Within HSE06, wurtzite GaN alloyed with Ca and Zr at 12.5% and 12.5% of the cation sites, respectively (σ = 0, single SQS configuration, Ga36Ca6Zr6N48) (remark: not checked against measurements) is found to have a κ_⊥ (static, perpendicular to c, fixed strain) of 10.73 and a static dielectric constant parallel to c at constant strain, ε_∥^S of 12.96.

ZnO (wurtzite), Ca content 8.33% of cation sites ((0001) growth plane, -3% biaxial strain, disorder represented by a single quasi-random Zn44Ca4O48 supercell) was studied in r2SCAN (remark: not checked against measurements), where its κ_⊥ (static, perpendicular to c, fixed strain) equals 8.30 and its static dielectric constant parallel to c at constant strain, ε_∥^S equals 9.01.